Simulation summary

compound; space group; functional; remark; E_form [eV/atom]
GdCrB₃C; Pbam, no. 55; PBE+U; -; -0.4
AgGaOSe; R3m, no. 160; DFT-PBE; doubtful: it includes the strain energy of another functional's geometry; -0.4